First-principles data

With transition-state theory on r2SCAN-D4//PBE0-D3(BJ), we obtain for the gas-phase reaction SnH3(OH) → SnH2 + H2O (remark: not checked against measurements) a base-10 logarithm of the high-pressure limiting rate constant (in s⁻¹) at 200 °C of -7.3, a base-10 logarithm of the high-pressure limiting rate constant (in s⁻¹) at 300 °C of -3.7 and a base-10 logarithm of the high-pressure limiting rate constant (in s⁻¹) at 400 °C of -1.1.

With DFT-r2SCAN, we obtain for the Σ5 (110)/(7-10)[001] asymmetric tilt grain boundary in bcc Nb (remark: not checked against measurements) a bulk work of separation W_sep for the same planes as the GB of 4.70 J/m^2.

Calculations on interstitial B diffusion in β-silicon nitride [P6_3/m] (path: the lowest for long-range travel along one line, charge +1) with DFT-HSE06 (remark: not checked against measurements) yield a minimum eigenvalue of ΔP_ij = P_ij(saddle) − ⟨P_ij(ground state)⟩, averaged over orientations, P being the elastic dipole tensor (positive for expansion) of 2.8 eV, an intermediate principal component of the activation elastic dipole, saddle point minus orientation-averaged ground state (positive if it expands the crystal) of 4.8 eV and a ΔP_max, largest principal elastic dipole of the transition state after subtracting the orientation-averaged ground-state dipole (positive for dilatation of the crystal) of 23.9 eV.

Calculations on an O atom (neighbours Zn at 1.82 Å (which has 3 O), Zn at 1.94 Å (4 O), Zn at 1.94 Å (4 O); 3.07 Å from the defect) at an O vacancy holding one H (charge 0; as H on metal; the missing O was bonded to 1 Ga and 3 Zn; nearest metals Ga at 1.7 Å, Zn at 2.1 Å, Zn at 2.1 Å, Zn at 2.5 Å and Ga at 3.2 Å) in amorphous ternary oxide containing gallium and zinc in a mole ratio of 1 to 5 with LAK on r2SCAN geometries (remark: a learned potential made the glass; this form is never the stable one in HSE06) yield a l = 0 component of the spin population in the atom's PAW augmentation sphere of 0.004 electrons and a p-orbital spin population in the atom's PAW sphere of 0.054 electrons.

Calculations on the gas-phase reaction Fe(PF3)4 → Fe(PF3)3 + PF3 with PBE0-D3(BJ) yield a r(Fe-P), leaving ligand, reactant geometry of 2.146 Å, a cumulative Wiberg-Mayer bond order of the leaving ligand to the remaining fragment of 0.64, an inverse compliance constant of the breaking bond of 169 N/m, a Bader charge of the leaving ligand in the reactant of -0.04 e and an electronic dissociation energy to unrelaxed fragments of 159 kJ mol⁻¹.

Calculations on the reaction O-H* + MoO2Cl2 → O-MoO2Cl* + HCl at a full inhibitor layer of trimethoxy(propyl)silane (bound by Si(nPr)(OMe)3 + H* → SiC5H13O2* + CH4O; 0.7 per nm²) on methylated amorphous SiO2 (a model of SiOCH), with 2.8 Si-CH3 and 1.4 OH per nm² (1.45 nm² cell, gas at 10 Pa) with transition-state theory on optB88-vdW//r2SCAN+rVV10 (remark: not checked against measurements; one patch of a glass that a learned potential made; the slab may have a lower form; with estimated vibrations) yield a log10(r_net / s⁻¹) per site at 250 °C, competing reactions neglected of -5.7, a log10(r_net / s⁻¹) per site at 400 °C, competing reactions neglected of -4.5 and a log10(r_net / s⁻¹) per site at 550 °C, competing reactions neglected of -3.7.

Calculations on vacancy-compensated layered hexagonal GaN (buckling fixed at zero, 12.5 cation% Mg, 4.17% of N sites vacant) (fully relaxed, single Ga42Mg6N46 SQS) with DFT-PBEsol (remark: not checked against measurements) yield a lattice parameter a of 3.358 Å and a c lattice parameter of 4.609 Å.

With DFT-r2SCAN, we obtain for a Ga atom (bonded to 4 O; 1.83 Å from the defect) at an O vacancy holding one H (charge +1; as H on metal; the missing O was bonded to 2 Ga and 1 Zn; nearest metals Ga at 1.8 Å, Ga at 2.0 Å, Zn at 2.7 Å, Zn at 2.9 Å and Zn at 3.2 Å) in a-InGaZnO4 obtained at a quenching rate of 3 K ps⁻¹ (remark: not checked against measurements; a learned potential made the glass; without the cell's charged background, about 0.2 eV higher per unit of positive charge; with the core hole its sign may differ) a Ga 1s binding energy shift in the initial-state approximation, relative to the Ga mean in the pristine film of 0.34 eV and an initial-state chemical shift of the Ga 1s XPS binding energy from the same atom's defect-free value of 0.41 eV.

Calculations on the Ni(CO)3* fragmentation step giving Ni(CO)2* + CO* on a NiSi(111) slab with an Ni/Si mixed termination with optB88-vdW//rev-vdW-DF2 (remark: this method puts whole depositions too far uphill) yield a reaction energy relative to isolated adsorbed species, without coadsorbate interactions of -0.40 eV.

With r2SCAN+rVV10//rev-vdW-DF2, we obtain for CO adsorbed on Ru(10-15) (slab cell with a surface area of 1.35 nm²) (remark: the surface itself rearranges; a forced packing, past saturation) an average binding energy per adsorbate at 18.5 per nm², with negative meaning bound of -1.29 eV.

With a collision-limit estimate on CCSD(T)//PBE0-D3(BJ), we obtain for the gas-phase reaction SnMe3(NMe2) → SnMe3 + NMe2 (remark: not checked against measurements) a log10 of an upper bound on the high-pressure rate constant in s⁻¹ at 200 °C of -10.9, a log10 of an upper bound on the high-pressure rate constant in s⁻¹ at 300 °C of -5.6 and a log10 of an upper bound on the high-pressure rate constant in s⁻¹ at 400 °C of -2.0.

Calculations on the reaction MoCl5 → MoCl4* + Cl* at a full inhibitor layer of aniline (bound by aniline + OH* → C6H6N* + H2O; 3.9 per nm²), less one molecule per cell, on amorphous Ta2O5 with 4.7 OH per nm² (1.27 nm² cell, gas at 10 Pa) with transition-state theory on rev-vdW-DF2//r2SCAN+rVV10 (remark: not checked against measurements; a product has no bond to the surface, and might desorb; an unconfirmed saddle; one patch of a glass that a learned potential made; the adsorbed precursor is ionized, so this holds only at about one per cell; the product can fall back, so it assumes a further step that takes 1 s; the slab has a lower form; with estimated vibrations) yield a log10(r_net / s⁻¹) per site at 250 °C, competing reactions neglected of -7.3, a log10(r_net / s⁻¹) per site at 400 °C, competing reactions neglected of -8.6 and a log10(r_net / s⁻¹) per site at 550 °C, competing reactions neglected of -9.4.

With r2SCAN+SOC + Boltzmann transport with a constant relaxation time, we obtain for Hf2CuSi4 [Cmcm] (r2SCAN-relaxed structure, c < a < b) (remark: the same calculation in r2SCAN missed its lab check on Hall coefficients for a constant mean free path; a component's sign depends on the scattering that is assumed; so anisotropic that a polycrystal's value can lie far from the mean) a low-field Hall coefficient R_0 for H ∥ a at T = 295 K of 8.03 ×10⁻¹⁰ m³/C, an ordinary R_H at 295 K (H ∥ b, low-field limit, negative if electron-like) of -1.12 ×10⁻¹⁰ m³/C, a 295 K low-field ordinary Hall coefficient (B along c, electrons negative, holes positive) of 8.33 ×10⁻¹⁰ m³/C and an ordinary Hall coefficient R_0 in the weak-field limit at 295 K, averaged over directions (negative for electron-like carriers) of 5.08 ×10⁻¹⁰ m³/C.

With DFT-r2SCAN, we obtain for the coherent twin interface on the (111) plane in ZnS (zinc sulfide) [F-43m] (rotation twin, 3% tensile strain normal to the plane, including the work done against that constant stress) (remark: not checked against measurements) a planar fault energy of 2.9 mJ/m².

Calculations on the etch step (*Si)SiF3 + HF(g) → *SiH + SiF4(g) (HF breaking the last Si-Si back bond; once the site has reacted with 2 F2) on Si(110):F (1 F per top Si) (A_cell = 1.25 nm²) with HSE06-D3(BJ)//r2SCAN+rVV10 with a ωB97M-V cluster correction (remark: not checked against measurements) yield an adsorption energy ΔE_ads of the unreacted species (more negative = more strongly bound) of -0.18 eV.

Calculations on the reaction Si-N + HBr → Si-Br + H-N of one molecule with one Si-N bond in amorphous SiCN:H with a hydrogen content of 39 at.% (simulation cell Si36N22C28H54) (for the bond with the lowest-lying transition state identified) with r2SCAN+rVV10 (remark: barely checked against measurements; the glass is a bond-switching model; probably about 0.2 eV too low, to judge by coupled cluster on molecules) yield a barrier height from the molecule's lowest-energy configuration adjacent to the bond of 0.31 eV.

Calculations on an isolated neutral N–Xe atom pair (pair energy minus the sum of the isolated-atom energies, lowest state found) with scalar-relativistic r2SCAN (remark: not checked against measurements) yield an interatomic potential at 1.1 Å of 46.71 eV, an interatomic potential at 1.2 Å of 29.20 eV, an interatomic potential at 1.3 Å of 18.25 eV, an interatomic potential at 1.4 Å of 11.51 eV, an interatomic potential at 1.5 Å of 7.391 eV and an interatomic potential at 1.6 Å of 4.919 eV.

Calculations on Al impurity at the Sigma 3 (112) symmetric tilt boundary about [1-10] in bcc Mo (solute coverage of one atom per 0.73 nm²) with DFT-r2SCAN (remark: only its sign was checked against measurements) yield a solute-induced change in the work of separation per solute atom in the Rice-Wang model, lowest-energy site on either fracture surface (negative = embrittling) of -0.79 eV and a ΔW_sep (solute at its lowest-energy fracture-surface site) of -0.17 J/m^2.

With transition-state theory on optB88-vdW//r2SCAN+rVV10 (no better than guessing on published processes), we obtain for the initial uptake of dichlorobis(cyclopentadienyl)hafnium after the inhibitor acetic acid (100 Pa; a layer with a one-molecule gap in each cell wherever it stays) on bare Cu(111) versus amorphous SiO2 with 4.1 OH per nm² (precursor at 10 Pa) (remark: r2SCAN+rVV10 missed its lab check on sticking probabilities; first steps on ideal surfaces, not a film's selectivity; one patch of a glass that a learned potential made; the reference surface relaxed to a lower form; the slab has a lower form; this approach missed its lab check on selectivity; uptake on Cu(111) may be too low; uptake on SiO2 may be too high) a log10(R_Cu(111)/R_SiO2) for uptake at 150 °C of -6.7.

With ωB97M-V//r2SCAN+rVV10, we obtain for HCl adsorbed on GaN(0001) with OH on 3/4 of the top Ga atoms and H2O on the remaining 1/4 (adsorbed as the whole molecule, 0.95 per square nanometre) (remark: not checked against measurements; the slab has an unscreened polarization field; the surface is metastable, as it has a lower form; at best metastable, as a reacted form is lower in r2SCAN+rVV10) an adsorbate binding energy E_b (more negative = stronger binding) of -0.32 eV.

Calculations on the reaction In* + 3 HCl(g) + 2 CO(g) → In vacancy holding 3 H + InCl3(CO)2(g) at a top In atom (originally bonded to 5 O) on pristine bixbyite In2O3(111) surface (1.78 nm² slab cell) with ωB97M-V//r2SCAN+rVV10 (remark: not checked against measurements) yield a net reaction energy per atom removed of -1.95 eV.

With r2SCAN-D4/SMD//B3LYP-D4, we obtain for the aqueous oxidation of the Si-H bond of Si(AsH2)(SiH3)(OH)-H (a cluster model of silicon with arsenic) by H2O2 (3 further explicit waters, etchant at 1 mol/L, multistep oxidation) (remark: this method missed its lab check) a ΔG‡ at 25 °C (maximum rise in G from the reactants or any prior minimum) of 69.3 kJ mol⁻¹ and a log10 k (Eyring, per bond, k in s⁻¹, 25 °C, 1 M etchant) of 0.7.

With r2SCAN + Boltzmann transport with a constant relaxation time, we obtain for Sc3RhC4 [Immm] (r2SCAN structure, axes a < b < c) (remark: this method missed its lab check on Hall coefficients for a constant mean free path; the lattice has imaginary phonons at 295 K in one or more functionals; a component's sign depends on the scattering that is assumed; so anisotropic that a polycrystal's value can lie far from the mean) a low-field Hall coefficient R_0 for H ∥ a at T = 295 K of 0.423 ×10⁻¹⁰ m³/C, an ordinary R_H at 295 K (H ∥ b, low-field limit, negative if electron-like) of 5.04 ×10⁻¹⁰ m³/C, a 295 K low-field ordinary Hall coefficient (B along c, electrons negative, holes positive) of 3.12 ×10⁻¹⁰ m³/C and an ordinary Hall coefficient R_0 in the weak-field limit at 295 K, averaged over directions (negative for electron-like carriers) of 2.86 ×10⁻¹⁰ m³/C.

Calculations on the elementary step *SiI3OC(CH3)(CHC(CH3)(O)) → *acac + *SiI3 over CoSi2(111) (Si-terminated) (acac: acetylacetonate) with r2SCAN+rVV10//rev-vdW-DF2 (remark: the same calculation in rev-vdW-DF2 missed its lab check; only an estimate, as no saddle converged) yield an E_TS relative to the gas-phase reactant of -0.99 eV.